ordered Na₀.₅Li₁.₅S (space group Pn3̄m) | DFT-LDA | E_f: -1.36 eV per atom
HfVWC₂ (space group R3m) | DFT (PBEsol) | E_f: -0.48 eV per atom
L10 NiCu | MS2 (remark: doubtful: it includes the strain energy of another functional's geometry) | E_f: 0.08 eV per atom
TiRhCuAl (space group P4mm) | DFT (PBE) | E_f: -0.55 eV per atom
Mg₄Ni₃AgSb₄ (space group P4̄3m) | DFT-LDA | E_f: -0.42 eV per atom
Mg₄Ag₃AuSb₄ (space group P4̄3m) | LAK (remark: doubtful: it includes the strain energy of another functional's geometry) | E_f: -0.17 eV per atom
antiperovskite Ca₃NBi | DFT (PBEsol) | E_f: -1.12 eV per atom
ZrIn (space group P4/nmm) | DFT (r2SCAN) | E_f: -0.18 eV per atom
ordered Ga₀.₂₅Sc₀.₂₅Al₀.₅N (space group R3̄m) | PET-OMAD-S (machine-learned potential) | E_f: -1.21 eV per atom
tetragonal caesium superoxide | MACE-MPA-0 (machine-learned potential) | E_f: -1.05 eV per atom [experiment: formation enthalpy -68.4 kcal/mol (298 K)]
PtAgCu₂ (space group I4̄m2) | DFT (r2SCAN) | E_f: -0.01 eV per atom
WGeC₂ (space group P3m1) | RPBE (remark: doubtful: it includes the strain energy of another functional's geometry) | E_f: 0.57 eV per atom